Calculated properties

At the LAK with a full core hole on r2SCAN geometries level, an O atom (neighbours In at 2.09 Å (which has 3 O), In at 2.20 Å (5 O), In at 2.30 Å (6 O); 3.23 Å from the defect) at an O vacancy (charge 0; the missing O was bonded to 3 In and 1 Ga; nearest metals In at 1.5 Å, In at 2.1 Å, In at 2.4 Å, Ga at 2.8 Å and In at 3.7 Å) in amorphous InGaZnO4 generated with a cooling rate of 270 K/ps (remark: such values missed their lab check; a learned potential made the glass) shows a ΔE_onset (O K-edge XAS, relative to the same atom without the defect) of -0.43 eV and a centre-of-gravity shift of the O K-edge absorption spectrum with respect to the same atom in the defect-free cell of -0.39 eV.